Relaxed structures from a DFT study of a Ga vacancy near the interface of HfO2 on GaN(0001)

They can include metastable forms and reference structures, such as a clean host or a free molecule. Learned potentials proposed many of the starting structures, and made any amorphous part.

A periodic cell (Ga74H4Hf36N75O73, charge +3), relaxed in r2SCAN:
262
Lattice="11.4785 0 0 -0.4415 11.47 0 0.3635 -0.1144 23.3649" pbc="T T T"
N 6.737 0.434 0.079
N 8.955 2.621 0.083
N 5.781 3.407 0.089
N 2.57 3.994 0.142
N 10.993 4.743 0.146
N 4.906 6.393 0.131
N 10.268 7.888 0.091
N 1.008 10.273 0.102
N 0.591 1.62 0.156
N 1.854 7.044 0.167
N 7.017 8.645 0.209
N 4.182 9.359 0.219
N 8.028 5.65 0.264
N 9.346 10.946 0.318
N 3.683 0.997 0.366
Ga 4.374 4.587 0.733
Ga 0.572 8.449 0.694
Ga 8.835 9.094 0.708
Ga 8.5 0.864 0.782
Ga 10.74 2.933 0.806
Ga 7.555 3.805 0.781
Ga 1.268 5.283 0.816
Ga 9.852 6.124 0.82
Ga 5.858 10.092 0.832
Ga 2.815 10.611 0.751
Ga 5.41 1.646 0.861
Ga 2.261 2.215 0.906
Ga 6.65 6.871 0.948
Ga 3.575 7.627 0.897
Ga -0.322 11.413 0.971
N 4.458 4.585 2.736
N 0.53 8.409 2.707
N 8.906 9.149 2.721
N 8.49 0.777 2.755
N 5.401 1.555 2.802
N 2.283 2.268 2.841
N 10.696 3.016 2.787
N 7.593 3.829 2.758
N 1.372 5.33 2.78
N 9.797 6.115 2.781
N 3.599 7.636 2.836
N 5.852 9.993 2.798
N 2.747 10.683 2.755
N 6.687 6.868 2.861
N -0.354 11.433 2.873
Ga 6.735 0.29 3.419
Ga 3.63 0.993 3.393
Ga 8.923 2.551 3.401
Ga 5.817 3.347 3.387
Ga 2.709 4.068 3.398
Ga 11.098 4.811 3.408
Ga 8.046 5.596 3.419
Ga 4.909 6.342 3.417
Ga 1.809 7.119 3.382
Ga 10.245 7.907 3.371
Ga 7.156 8.684 3.395
Ga 4.083 9.443 3.38
Ga 0.999 10.156 3.408
Ga 9.332 10.925 3.395
Ga 0.518 1.761 3.46
N 6.731 0.257 5.382
N 3.626 1.006 5.355
N 0.515 1.766 5.41
N 8.924 2.543 5.378
N 5.828 3.321 5.358
N 2.722 4.066 5.373
N 11.112 4.824 5.385
N 8.043 5.593 5.386
N 4.935 6.356 5.39
N 1.83 7.116 5.366
N 10.242 7.888 5.361
N 7.164 8.662 5.378
N 4.081 9.435 5.359
N 0.974 10.167 5.379
N 9.354 10.932 5.363
Ga 6.72 6.875 5.949
Ga 3.6 7.657 5.912
Ga 11.558 -0.027 5.992
Ga 8.504 0.753 5.992
Ga 5.39 1.527 5.956
Ga 2.291 2.268 5.977
Ga 10.682 3.05 6.033
Ga 7.596 3.807 5.999
Ga 4.486 4.56 5.966
Ga 1.395 5.329 5.99
Ga 9.807 6.11 6.01
Ga 0.516 8.392 5.996
Ga 8.934 9.161 6.007
Ga 5.846 9.941 5.979
Ga 2.739 10.699 5.964
N 5.399 1.518 7.913
N 2.297 2.26 7.931
N 3.611 7.662 7.909
N 2.735 10.695 7.927
N 11.56 -0.026 7.963
N 8.523 0.737 7.958
N 10.701 3.055 8.022
N 7.596 3.797 7.97
N 4.49 4.575 7.96
N 1.407 5.328 7.989
N 9.795 6.102 7.993
N 6.706 6.87 7.96
N 0.529 8.377 7.993
N 8.947 9.151 7.991
N 5.853 9.931 7.986
Ga 4.924 6.372 8.352
Ga 6.747 0.29 8.52
Ga 3.641 1.01 8.544
Ga 1.867 7.111 8.494
Ga 4.052 9.444 8.496
Ga 0.549 1.743 8.598
Ga 8.926 2.514 8.591
Ga 5.819 3.284 8.562
Ga 2.727 4.022 8.569
Ga 8.027 5.583 8.588
Ga 7.192 8.64 8.557
Ga 0.973 10.187 8.552
Ga 11.115 4.849 8.653
Ga 10.243 7.867 8.656
Ga 9.382 10.933 8.651
O 4.151 9.738 10.416
N 6.795 0.297 10.51
N 3.673 1.013 10.474
N 5.79 3.27 10.5
N 2.723 3.922 10.502
N 7.925 5.612 10.541
N 1.018 10.165 10.493
N 0.554 1.72 10.582
N 8.914 2.501 10.569
N 2.134 6.928 10.623
N 3.495 7.208 10.602
N 10.3 7.847 10.626
N 7.153 8.635 10.571
N 9.396 10.912 10.637
N 11.118 4.869 10.68
N 4.435 6.343 10.716
Ga 5.907 9.998 10.793
Ga 10.694 3.024 11.088
Ga 7.544 3.783 11.059
Ga 0.601 8.434 11.139
Ga 2.729 10.762 11.121
Ga 5.41 1.481 11.207
Ga 2.345 2.184 11.161
Ga 1.489 5.157 11.219
Ga 6.649 6.908 11.207
Ga 8.517 0.705 11.253
Ga 4.416 4.395 11.251
Ga 9.698 6.113 11.342
Ga 11.169 11.407 11.273
Ga 8.981 9.14 11.379
O 10.621 2.838 12.946
O 7.496 3.613 12.905
H 8.852 9.16 12.917
O 2.55 10.963 12.899
O 5.409 0.998 12.969
O 4.818 4.119 13.037
O 2.087 5.234 12.993
O 6.241 6.784 12.957
O 0.644 8.582 12.981
O 0.358 0.045 13.127
O 2.531 2.318 13.051
O 9.138 6.226 13.082
O 8.312 0.668 13.191
O 3.336 7.995 13.454
Hf 8.874 2.532 13.946
Hf 1.588 7.04 13.932
Hf 0.701 1.892 14.016
Hf 6.532 5.02 14.14
Hf 3.912 0.822 14.226
Hf 3.337 4.297 14.442
Hf 4.994 7.801 14.395
Hf 1.257 10.143 14.378
O 4.704 5.881 14.729
O 11.389 5.98 14.684
O 6.516 9.288 14.685
Hf 6.992 11.294 14.92
Hf 9.413 6.223 15.038
O 8.703 4.204 15.056
O 1.864 0.758 15.177
O 1.473 3.386 15.208
O 3.125 10.46 15.205
O 10.46 1.875 15.364
O 3.958 2.541 15.516
O 2.387 5.899 15.472
O 7.324 6.563 15.544
O 1.387 8.27 15.537
O 5.558 0.502 15.633
O 7.841 1.778 15.67
O 6.071 4.105 15.845
O 11.294 10.15 15.78
O 8.571 10.669 15.923
O 9.603 7.959 16.232
Hf 0.647 4.915 16.321
O 4.258 8.335 16.273
Hf 7.669 8.731 16.531
Hf 10.766 0.187 16.709
Hf 5.946 2.264 16.84
O 9.934 5.228 16.822
Hf 4.212 10.414 16.89
Hf 9.272 3.113 16.976
Hf 2.505 2.217 17.134
Hf 2.889 7.085 17.111
O 6.276 10.207 17.05
Hf -0.05 8.583 17.203
O 2.407 4.348 17.373
O 4.597 5.836 17.367
Hf 6.612 5.484 17.495
O 0.658 6.549 17.535
O 0.837 1.196 17.591
O 11.342 3.582 17.602
O 7.483 3.456 17.713
O 3.542 0.503 17.763
O 6.801 7.534 17.919
O 1.975 8.861 17.948
O 9.767 1.427 18.043
O 4.398 2.812 18.172
O 10.661 10.23 18.194
O 6.123 0.882 18.377
O 8.209 9.518 18.595
Hf 10.373 5.643 18.837
O 8.394 5.849 18.758
O 4.452 9.81 18.843
Hf 3.776 4.704 18.871
O 3.027 6.689 19.139
O 10.425 7.68 19.099
Hf 11.489 2.29 19.227
Hf 6.425 10.541 19.154
O 2.054 2.791 19.341
O 5.827 4.852 19.288
O 10.016 3.747 19.615
Hf 4.329 1.06 19.715
Hf 7.935 7.617 19.705
Hf 2.86 8.934 19.759
Hf 9.661 10.469 19.936
O 11.397 0.574 20.323
O 8.372 0.141 20.393
O 6.468 8.928 20.443
O 2.423 10.756 20.388
O 5.553 2.465 20.731
O 5.747 0.005 20.764
O 1.349 5.139 20.812
O 1.375 7.912 20.892
O 3.89 4.676 21.006
O 10.042 5.926 21.029
O 9.055 8.76 21.002
O 4.026 7.922 21.132
Hf 6.138 4.394 21.208
O 6.903 6.455 21.175
O 11.201 9.865 21.208
O 2.943 1.523 21.319
O 11.604 2.873 21.292
O 7.921 3.409 21.272
Hf 10.859 7.836 21.303
Hf 7.121 1.318 21.488
Hf 2.077 3.358 21.502
Hf 2.657 6.44 21.469
Hf 1.448 -0.047 21.616
Hf 9.95 3.957 21.667
Hf 5.808 8.018 22.061
H 8.269 5.788 22.642
H 3.996 0.997 22.715
H 9.8 10.842 22.669

A periodic cell (Ga74H4Hf36N75O73, charge +3), relaxed in r2SCAN:
262
Lattice="11.4785 0 0 -0.4415 11.47 0 0.3635 -0.1144 23.3649" pbc="T T T"
N 8.9 2.589 0.036
N 6.72 0.418 0.076
N 0.571 1.614 0.111
N 5.758 3.401 0.064
N 2.547 3.999 0.144
N 10.953 4.727 0.139
N 4.873 6.387 0.148
N 10.269 7.867 0.083
N 0.989 10.261 0.113
N 1.845 7.039 0.205
N 7.008 8.623 0.214
N 4.159 9.339 0.211
N 3.644 0.994 0.301
N 8.002 5.637 0.264
N 9.325 10.931 0.3
Ga 4.353 4.575 0.727
Ga 0.554 8.443 0.705
Ga 8.831 9.073 0.683
Ga 2.791 10.603 0.728
Ga 8.477 0.84 0.784
Ga 5.378 1.632 0.825
Ga 10.687 2.912 0.755
Ga 7.534 3.787 0.759
Ga 1.23 5.273 0.816
Ga 9.824 6.113 0.812
Ga 5.844 10.082 0.82
Ga 2.232 2.212 0.881
Ga 3.556 7.617 0.931
Ga -0.344 11.404 0.946
Ga 6.632 6.85 0.956
N 8.456 0.751 2.746
N 7.557 3.801 2.74
N 4.426 4.564 2.737
N 0.498 8.389 2.718
N 8.878 9.132 2.698
N 2.718 10.674 2.73
N 5.357 1.531 2.769
N 2.248 2.244 2.817
N 10.655 2.989 2.758
N 1.332 5.31 2.787
N 9.76 6.093 2.774
N 5.82 9.973 2.776
N -0.39 11.42 2.849
N 6.653 6.845 2.865
N 3.566 7.614 2.866
Ga 6.695 0.272 3.403
Ga 3.595 0.975 3.393
Ga 0.481 1.74 3.443
Ga 8.883 2.523 3.389
Ga 5.784 3.313 3.37
Ga 2.672 4.039 3.377
Ga 11.052 4.78 3.388
Ga 8.01 5.563 3.408
Ga 4.882 6.315 3.424
Ga 1.767 7.097 3.388
Ga 10.201 7.888 3.357
Ga 7.129 8.671 3.376
Ga 4.051 9.439 3.365
Ga 0.968 10.149 3.385
Ga 9.301 10.903 3.387
N 5.782 3.279 5.34
N 10.179 7.864 5.341
N 7.124 8.645 5.344
N 4.036 9.423 5.323
N 0.932 10.149 5.35
N 6.682 0.23 5.354
N 3.58 0.978 5.359
N 0.476 1.739 5.399
N 8.865 2.508 5.364
N 2.674 4.029 5.358
N 11.059 4.788 5.378
N 8.001 5.554 5.372
N 4.901 6.322 5.419
N 1.777 7.087 5.408
N 9.312 10.908 5.352
Ga 4.438 4.499 5.94
Ga 6.715 6.868 5.929
Ga 3.573 7.663 5.869
Ga 8.444 0.713 5.993
Ga 5.353 1.485 5.973
Ga 2.248 2.236 5.989
Ga 10.62 3.002 6.01
Ga 7.54 3.772 5.995
Ga 1.34 5.267 5.955
Ga 9.756 6.088 5.993
Ga 0.432 8.4 5.957
Ga 8.877 9.143 6.015
Ga 5.798 9.915 5.971
Ga 2.692 10.661 5.978
Ga 11.074 11.412 5.987
N 5.355 1.473 7.926
N 4.431 4.529 7.945
N 6.684 6.861 7.944
N 3.572 7.636 7.89
N 5.79 9.883 7.912
N 2.674 10.624 7.917
N 8.449 0.682 7.95
N 2.251 2.254 7.958
N 10.617 2.998 7.985
N 7.515 3.764 7.969
N 1.344 5.281 8.043
N 9.732 6.08 7.967
N 0.438 8.356 7.975
N 8.887 9.123 7.986
N 11.083 11.395 7.95
Ga 4.903 6.333 8.118
Ga 1.801 7.102 8.159
Ga 3.586 0.932 8.52
Ga 6.677 0.178 8.57
Ga 0.482 1.7 8.565
Ga 8.833 2.458 8.575
Ga 5.743 3.244 8.589
Ga 2.705 4.005 8.618
Ga 10.997 4.786 8.594
Ga 7.969 5.547 8.574
Ga 7.11 8.664 8.608
Ga 4.039 9.422 8.624
Ga 0.927 10.14 8.609
Ga 9.336 10.903 8.645
Ga 10.159 7.84 8.68
N 3.591 0.902 10.427
N 6.705 0.144 10.51
N 0.477 1.681 10.527
N 8.792 2.437 10.542
N 5.682 3.225 10.543
N 7.927 5.523 10.521
N 4.064 9.425 10.5
N 2.675 4.004 10.637
N 10.943 4.748 10.598
N 7.121 8.676 10.558
N 0.915 10.058 10.554
N 9.365 10.912 10.622
N 4.733 6.496 10.739
N 10.139 7.805 10.654
N 3.791 7.095 10.803
Ga 5.354 1.343 11.107
Ga 2.266 2.074 11.078
Ga 10.57 2.908 11.055
Ga 7.455 3.726 11.082
Ga 1.232 5.112 11.067
Ga 2.72 10.56 11.133
Ga 8.404 0.632 11.204
Ga 6.955 6.961 11.248
Ga 5.718 9.888 11.268
Ga 11.129 11.379 11.309
Ga 9.651 6.041 11.358
Ga 0.327 8.423 11.363
Ga 8.865 9.177 11.355
Ga 4.332 3.996 11.631
O 1.268 6.75 11.784
O 5.37 1.378 12.912
O 2.529 2.134 12.892
O 10.572 2.82 12.908
O 7.444 3.649 12.927
O 6.301 6.87 12.903
H 8.816 9.207 12.906
O 2.595 10.94 12.912
O 0.385 0.12 13.144
O 8.319 0.64 13.12
O 8.973 6.18 13.1
O 5.733 9.961 13.126
O 0.488 8.787 13.174
O 4.638 4.408 13.324
O 3.345 7.962 13.356
Hf 8.817 2.491 13.934
Hf 1.61 7.197 13.868
Hf 0.758 2.037 13.958
Hf 3.961 0.866 14.124
Hf 6.774 5.246 14.143
Hf 5.102 8.119 14.208
Hf 1.254 10.282 14.404
O 0.015 5.969 14.52
Hf 6.967 11.004 14.644
O 1.557 3.686 14.721
O 5.125 6.243 14.888
O 8.795 4.217 15.007
Hf 9.569 6.274 15.037
O 6.871 8.966 14.983
O 1.921 0.977 15.23
Hf 3.973 4.537 15.331
O 3.099 10.587 15.277
O 10.473 1.923 15.355
O 2.523 6.031 15.355
O 5.711 0.348 15.523
O 1.435 8.357 15.532
O 7.852 1.781 15.626
O 4.152 2.392 15.623
O 7.602 6.428 15.733
O 6.027 4.114 15.76
O -0.102 10.288 15.861
O 8.581 10.678 15.893
Hf 0.779 4.87 16.148
O 9.77 7.969 16.247
O 4.279 8.441 16.198
Hf 10.637 0.213 16.675
O 10.09 5.246 16.74
Hf 7.796 8.672 16.708
Hf 6.1 2.148 16.762
Hf 9.361 3.183 16.889
Hf 4.308 10.4 16.886
O 2.571 4.094 17.014
Hf 2.899 7.215 17.038
Hf 2.58 1.947 17.069
O 4.489 5.624 17.173
Hf 0.034 8.667 17.205
O 6.337 10.1 17.162
O 11.46 3.541 17.436
O 0.788 6.524 17.39
Hf 6.641 5.479 17.486
O 7.523 3.514 17.622
O 0.865 1.148 17.656
O 3.552 0.371 17.856
O 9.787 1.522 18.033
O 6.728 7.475 18.032
O 2.018 8.902 17.97
O 4.379 2.695 18.244
O 10.607 10.26 18.179
O 6.158 0.828 18.32
O 8.504 5.931 18.629
Hf 10.491 5.73 18.719
O 8.262 9.437 18.694
Hf 3.672 4.59 18.827
O 4.501 9.817 18.886
O 3.048 6.621 19.024
O 10.718 7.715 19.088
Hf 11.521 2.336 19.158
O 5.746 4.857 19.245
Hf 6.477 10.482 19.191
O 1.96 3.231 19.349
O 10.109 3.862 19.499
Hf 4.412 1.001 19.719
Hf 7.934 7.53 19.814
Hf 2.915 8.931 19.776
Hf 9.718 10.457 19.954
O 11.474 0.585 20.279
O 8.446 0.145 20.402
O 6.518 8.906 20.52
O 2.54 10.725 20.509
O 5.608 2.429 20.73
O 5.847 -0.003 20.78
O 9.934 6.004 20.947
O 1.478 7.956 20.936
O 3.821 4.659 20.976
O 1.212 5.276 21.039
O 9.134 8.703 20.993
O 2.87 1.599 21.129
O 4.082 7.856 21.07
O 7.941 3.459 21.209
Hf 6.097 4.359 21.16
O 6.877 6.396 21.2
O 11.246 9.86 21.211
O 11.537 2.876 21.252
Hf 10.946 7.806 21.283
Hf 7.205 1.322 21.5
Hf 1.995 3.412 21.496
Hf 2.689 6.44 21.532
Hf 1.469 -0.032 21.592
Hf 9.94 4.033 21.571
Hf 5.788 8.001 22.101
H 8.227 5.766 22.642
H 3.981 0.995 22.651
H 9.774 10.844 22.652

A periodic cell (Ga74H4Hf36N75O73, charge +4, net moment 1 μB), relaxed in r2SCAN:
262
Lattice="11.4785 0 0 -0.4415 11.47 0 0.3635 -0.1144 23.3649" pbc="T T T"
N 6.737 0.459 0.056
N 0.628 1.695 0.1
N 8.934 2.679 0.06
N 5.783 3.437 0.084
N 4.926 6.415 0.147
N 10.284 7.923 0.061
N 0.992 10.316 0.085
N 2.61 4.03 0.202
N 8.047 5.669 0.236
N 1.901 7.11 0.206
N 7.019 8.65 0.153
N 3.666 1.054 0.3
N 9.346 10.998 0.271
N 11.076 4.813 0.403
N 4.133 9.435 0.366
Ga 0.589 8.482 0.691
Ga 8.855 9.135 0.672
Ga 8.498 0.913 0.761
Ga 5.402 1.683 0.84
Ga 10.722 2.919 0.757
Ga 7.541 3.838 0.799
Ga 4.404 4.605 0.769
Ga 9.827 6.217 0.827
Ga 5.934 10.137 0.768
Ga 2.732 10.723 0.799
Ga 0.119 -0.001 0.935
Ga 2.283 2.277 0.936
Ga 1.4 5.367 0.898
Ga 3.589 7.615 0.915
Ga 6.668 6.883 0.965
N 8.499 0.81 2.721
N 10.711 3.054 2.743
N 0.544 8.442 2.699
N 8.917 9.179 2.679
N 5.86 10.011 2.724
N 0.093 0.007 2.834
N 5.405 1.58 2.772
N 7.605 3.86 2.758
N 4.487 4.612 2.751
N 1.418 5.372 2.835
N 9.812 6.146 2.773
N 3.635 7.672 2.836
N 2.751 10.727 2.756
N 2.301 2.295 2.851
N 6.715 6.892 2.851
Ga 6.742 0.317 3.392
Ga 3.65 1.03 3.418
Ga 8.937 2.58 3.395
Ga 5.834 3.365 3.404
Ga 2.746 4.093 3.434
Ga 11.128 4.845 3.409
Ga 8.062 5.621 3.443
Ga 4.943 6.364 3.435
Ga 1.834 7.168 3.409
Ga 10.26 7.945 3.376
Ga 7.175 8.704 3.386
Ga 4.099 9.48 3.38
Ga 0.993 10.19 3.407
Ga 9.34 10.956 3.378
Ga 0.531 1.795 3.454
N 6.749 0.265 5.339
N 7.183 8.67 5.346
N 4.113 9.461 5.323
N 9.368 10.946 5.338
N 3.653 1.018 5.358
N 0.534 1.787 5.393
N 8.947 2.56 5.36
N 5.851 3.33 5.358
N 2.756 4.077 5.386
N 11.141 4.843 5.376
N 8.063 5.618 5.395
N 4.973 6.367 5.375
N 1.865 7.14 5.369
N 10.265 7.91 5.355
N 0.993 10.184 5.361
Ga 3.653 7.678 5.902
Ga 0.096 -0.012 5.974
Ga 8.511 0.765 5.982
Ga 5.423 1.532 5.971
Ga 2.317 2.279 5.982
Ga 10.703 3.069 6.028
Ga 7.617 3.825 6.001
Ga 4.52 4.585 5.995
Ga 1.432 5.345 5.995
Ga 9.834 6.126 6.011
Ga 6.733 6.898 6.001
Ga 0.546 8.407 5.999
Ga 8.938 9.174 6.01
Ga 5.878 9.95 5.981
Ga 2.765 10.702 5.962
N 3.679 7.689 7.834
N 11.588 -0.029 7.93
N 8.526 0.741 7.939
N 5.437 1.507 7.916
N 2.326 2.243 7.926
N 5.9 9.915 7.938
N 2.764 10.672 7.908
N 10.726 3.068 8.009
N 7.619 3.813 7.961
N 4.517 4.585 7.958
N 1.463 5.329 7.992
N 9.839 6.106 7.986
N 6.719 6.88 8
N 0.577 8.365 7.999
N 8.952 9.15 7.983
Ga 3.675 0.976 8.52
Ga 4.926 6.4 8.479
Ga 1.978 7.131 8.46
Ga 4.121 9.429 8.504
Ga 1 10.182 8.536
Ga 6.757 0.228 8.564
Ga 0.569 1.742 8.568
Ga 8.94 2.519 8.562
Ga 5.836 3.292 8.552
Ga 2.774 3.995 8.577
Ga 11.174 4.86 8.631
Ga 8.055 5.602 8.586
Ga 10.27 7.881 8.617
Ga 9.399 10.94 8.6
Ga 7.195 8.648 8.667
N 3.962 6.213 10.341
N 2.761 6.514 10.314
N 3.713 0.895 10.443
N 4.167 9.558 10.437
N 6.765 0.183 10.509
N 0.57 1.736 10.54
N 8.932 2.496 10.533
N 5.808 3.284 10.492
N 2.782 3.81 10.522
N 8.103 5.561 10.523
N 0.982 10.194 10.487
N 10.248 7.857 10.591
N 9.427 10.959 10.57
N 11.245 4.865 10.691
N 7.229 8.641 10.654
Ga 7.572 3.782 11.026
Ga 5.446 1.452 11.143
Ga 2.386 2.075 11.12
Ga 10.71 3.018 11.065
Ga 2.756 10.63 11.116
Ga 8.485 0.693 11.155
Ga 11.593 0.019 11.257
Ga 4.439 4.361 11.321
Ga 1.604 5.067 11.292
Ga 9.854 6.07 11.287
Ga 0.253 8.705 11.287
Ga 8.944 9.262 11.346
Ga 5.866 9.908 11.287
Ga 7.356 6.971 11.586
O 5.414 1.21 12.943
O 10.595 2.802 12.914
O 7.48 3.648 12.867
O 8.951 6.457 12.926
O 6.148 6.724 12.882
H 9 9.299 12.898
O 2.491 10.887 12.878
O 2.499 2.107 12.98
O 2.191 5.27 13.017
O 0.528 8.534 13.046
O 0.323 0.013 13.115
O 8.327 0.606 13.07
O 4.762 4.138 13.118
O 5.675 9.92 13.106
O 3.22 8.066 13.383
Hf 0.701 1.889 13.948
Hf 8.801 2.461 13.877
Hf 1.619 7.011 13.917
Hf 3.926 0.747 14.082
Hf 6.488 5.029 14.133
Hf 5 8.011 14.195
Hf 1.23 10.12 14.402
O 11.344 5.911 14.571
Hf 6.874 11.029 14.573
O 4.726 6.075 14.716
Hf 3.555 4.359 14.751
O 1.498 3.407 15.045
O 8.71 4.165 14.957
Hf 9.384 6.229 14.972
O 6.758 8.963 14.954
O 1.792 0.755 15.217
O 3.063 10.453 15.205
O 10.402 1.886 15.35
O 5.604 0.301 15.514
O 7.713 1.744 15.521
O 4.004 2.335 15.484
O 2.358 5.92 15.512
O 7.367 6.304 15.588
O 1.355 8.246 15.564
O 5.714 4.066 15.75
O 11.267 10.146 15.801
O 8.517 10.698 15.852
Hf 0.628 4.859 16.219
O 9.641 7.9 16.19
O 4.208 8.345 16.197
Hf 7.762 8.772 16.633
Hf 10.646 0.182 16.656
Hf 5.97 2.124 16.685
O 9.899 5.231 16.711
Hf 2.496 1.982 16.93
Hf 9.234 3.113 16.861
Hf 4.22 10.338 16.852
Hf 2.873 7.128 17.102
O 6.251 10.111 17.147
O 2.441 4.091 17.155
Hf -0.055 8.569 17.186
Hf 6.491 5.467 17.448
O 4.443 5.788 17.366
O 7.377 3.465 17.499
O 0.648 6.458 17.511
O 11.248 3.634 17.583
O 3.464 0.327 17.732
O 0.8 1.255 17.668
O 6.794 7.473 17.919
O 9.705 1.452 17.982
O 1.929 8.814 18.005
O 10.62 10.228 18.171
O 6.056 0.846 18.316
O 4.17 2.619 18.257
O 8.228 9.488 18.638
Hf 10.316 5.582 18.702
O 8.338 5.76 18.684
Hf 3.594 4.544 18.832
O 4.42 9.773 18.854
O 10.365 7.61 19.047
Hf 6.408 10.476 19.149
Hf 11.448 2.368 19.224
O 5.684 4.705 19.232
O 2.969 6.62 19.238
O 1.738 3.469 19.546
O 9.878 3.715 19.541
Hf 4.283 0.931 19.638
Hf 7.986 7.54 19.656
Hf 2.865 8.906 19.791
Hf 9.663 10.457 19.927
O 11.366 0.612 20.315
O 8.354 0.112 20.374
O 6.483 8.824 20.39
O 2.449 10.724 20.422
O 5.736 -0.08 20.744
O 5.427 2.359 20.776
O 1.37 7.902 20.889
O 3.747 4.647 21.005
O 9.936 5.904 20.979
O 9.07 8.716 20.99
O 2.738 1.581 21.052
Hf 5.971 4.269 21.137
O 6.879 6.342 21.117
O 11.219 9.836 21.143
O 7.792 3.302 21.173
Hf 10.865 7.776 21.266
O 4.016 8.049 21.33
Hf 7.072 1.245 21.445
O 11.394 2.928 21.355
Hf 9.703 3.941 21.537
Hf 2.664 6.434 21.475
Hf 1.419 -0.045 21.55
Hf 1.899 3.381 21.623
O 1.112 5.277 21.612
Hf 5.915 7.873 21.998
H 8.253 5.815 22.621
H 9.788 10.904 22.621
H 3.982 1.047 22.65
